AlGaGe2O7 (space group Cc, monoclinic) by DFT-LDA (remark: doubtful: it includes the strain energy of another functional's geometry) -> energy relative to the composition-weighted average of Al2Ge2O7 and Ga2Ge2O7 in their C2/c forms 0.367 meV atom⁻¹
Ir3Rh, (111) surface slab, about 9 Å thick, with Fe for the outermost Rh by PBEsol+DMFT -> largest lasting magnetic moment of any d shell in the paramagnetic regime 2.128 Bohr magnetons, max. d-shell μ_inst 2.576 Bohr magnetons